Calculated properties

compound; case; method; remark; result
hydroxylated monoclinic HfO2(-111), with 2.3 terminal OH and 2.3 bridging OH per nm²; "surface Hf atom (bonded to 6 O, and to O of the adsorbate; 1.8 Å below the adsorbate-free surface's top heavy atom) beside the adsorbed product of the step O-MoF5* + H2O → O-MoF4(OH)* + HF (earlier: MoF6 binds at O-H and loses F as HF), coverage 0.76 per nm²"; HSE06 ΔSCF on r2SCAN+rVV10 geometries; "its lab check passed, but had no case like this; the product may have lower forms; less sure for a transition metal in a compound"; core-level Hf 4f7/2 binding-energy shift (relative to the substrate's own line) 0.18 eV
α-cristobalite SiO2(101) with 4.9 single silanols per nm²; "Hf atom (in C6H16HfN2; bonded to 2 N, and to 2 O of the surface) of the adsorbed product of the step O-Hf(NEtMe)3* + H → O-Hf(NEtMe)2* + HNEtMe (earlier: Hf(NEtMe)4 binds at O-H and loses NEtMe as HNEtMe), coverage 0.61 per nm²"; HSE06 ΔSCF on r2SCAN+rVV10 geometries; "not checked against measurements; the product may have lower forms; about the mean of a spin-split line; less sure for a transition metal in a compound"; core-level Hf 4f7/2 binding-energy shift (relative to Hf bonded to 4 N in gaseous Hf(NEtMe)4) 0.59 eV